Calculated properties

r²SCAN+rVV10 gives the MgCu2-type ZrW2 (110)/cubic pyrochlore Ca2Nb2O7 (110) interface a shortest nearest-neighbor distance across the interface of 1.86 Å and an interface dipole of 0.63 eV. r²SCAN+rVV10 gives the cubic Ni3Ge (110)/cubic HfO2 (110) interface a shortest nearest-neighbor distance across the interface of 1.91 Å and an interface dipole of 1.08 eV.